We ran DFT (r2SCAN) on KNa6Au4 (space group P-6m2, hexagonal) and found that its density of states at the Fermi level is 0.39 per eV per atom.